First-principles data

hexagonal boron nitride, H$_\text{i}$-v$_\text{N}$ associate, at the measured lattice, charge +1, spin 1/2, about Cs symmetry, nucleus: B with 3 N at 1.44 to 1.49 Å, 2.43 Å from the atom with the most spin, mean of 2 alike
functional: r2SCAN on HSE06 geometries
remark: this charge is never the stable one
nuclear quadrupole coupling constant of ¹¹B: 3.59 MHz
site spin magnetisation (Voronoi-cell integration): 0.006 electrons